When a bilayer of H-WSeTe (Te-W-Se from the bottom) on H-WSeTe (Se-W-Te from the bottom) midway between AbA BcB and AbA CaC stacking (sites lettered from the bottom, anions in capitals) is calculated with DFT-LDA (remark: not checked against measurements), the energy relative to AbA BcB stacking is 18.86 meV per unit cell and the interlayer spacing between the facing atomic planes is 3.628 Å.
When a bilayer of H-MoSeTe (Se-Mo-Te from the bottom) with its upper layer shifted 1/6 of the cell's long diagonal from AbA AbA stacking (sites lettered from the bottom, anions in capitals, AbA BcB is at 1/3) is calculated with r²SCAN+rVV10 (remark: not checked against measurements), the energy relative to AbA BcB stacking is 52.16 meV per unit cell, the interlayer spacing between the facing atomic planes is 3.762 Å and the electrostatic potential step (vacuum above minus below) is 1432.6 mV.
When a bilayer of MoSSe (Se-Mo-S from the bottom) on MoSSe (S-Mo-Se from the bottom) in AbA AbA stacking (at -2% biaxial strain, sites lettered from the bottom, anions in capitals) is calculated with HSE06-D3(BJ) on r²SCAN+rVV10 geometries (remark: not checked against measurements; sensitive to the layer spacing, which this method didn't relax), the energy relative to AbA BcB stacking is 115.73 meV per unit cell.